DFT results

With r2SCAN, we obtain for MgSi7C7 [P3m1] (carriers: electrons, per-atom: 0.1) a r2SCAN superconducting T_c for n-type doping of 0.1 electrons/atom of 3.3 K, a superconducting critical temperature T_c at an electron doping of 0.1 per atom (anisotropic theory, r2SCAN) of 4.3 K, a r2SCAN electron-phonon coupling constant λ at a doping of 0.1 electrons per atom of 0.44 and a logarithmic moment ω_log of the r2SCAN Eliashberg spectral function at a doping level of 0.1 e⁻/atom of 46.2 meV. With r2SCAN, we obtain for orthorhombic GeS [Pnma] (carriers: electrons, per-atom: 0.1) a r2SCAN superconducting T_c for n-type doping of 0.1 electrons/atom of 15.7 K, a superconducting critical temperature T_c at an electron doping of 0.1 per atom (anisotropic theory, r2SCAN) of 16.0 K, a r2SCAN electron-phonon coupling constant λ at a doping of 0.1 electrons per atom of 1.47 and a logarithmic moment ω_log of the r2SCAN Eliashberg spectral function at a doping level of 0.1 e⁻/atom of 10.8 meV. With r2SCAN, we obtain for SmInS3 [Pnma] (carriers: electrons, per-atom: 0.1) a r2SCAN superconducting T_c for n-type doping of 0.1 electrons/atom of 7.6 K, a superconducting critical temperature T_c at an electron doping of 0.1 per atom (anisotropic theory, r2SCAN) of 8.1 K, a r2SCAN electron-phonon coupling constant λ at a doping of 0.1 electrons per atom of 0.77 and a logarithmic moment ω_log of the r2SCAN Eliashberg spectral function at a doping level of 0.1 e⁻/atom of 15.8 meV. With r2SCAN, we obtain for Ca2H2Te [I4/mmm] (carriers: electrons, per-atom: 0.1) a r2SCAN superconducting T_c for n-type doping of 0.1 electrons/atom of 0.0 K, a superconducting critical temperature T_c at an electron doping of 0.1 per atom (anisotropic theory, r2SCAN) of 0.0 K, a r2SCAN electron-phonon coupling constant λ at a doping of 0.1 electrons per atom of 0.22 and a logarithmic moment ω_log of the r2SCAN Eliashberg spectral function at a doping level of 0.1 e⁻/atom of 20.0 meV. Calculations on β-NaFeO2-type MgN2Sn (carriers: electrons, per-atom: 0.1) with r2SCAN yield a r2SCAN superconducting T_c for n-type doping of 0.1 electrons/atom of 7.0 K, a superconducting critical temperature T_c at an electron doping of 0.1 per atom (anisotropic theory, r2SCAN) of 7.3 K, a r2SCAN electron-phonon coupling constant λ at a doping of 0.1 electrons per atom of 0.65 and a logarithmic moment ω_log of the r2SCAN Eliashberg spectral function at a doping level of 0.1 e⁻/atom of 24.3 meV. Calculations on S3Y2 [R-3c] (carriers: electrons, per-atom: 0.1) with r2SCAN yield a r2SCAN superconducting T_c for n-type doping of 0.1 electrons/atom of 6.7 K, a superconducting critical temperature T_c at an electron doping of 0.1 per atom (anisotropic theory, r2SCAN) of 7.4 K, a r2SCAN electron-phonon coupling constant λ at a doping of 0.1 electrons per atom of 0.72 and a logarithmic moment ω_log of the r2SCAN Eliashberg spectral function at a doping level of 0.1 e⁻/atom of 16.4 meV.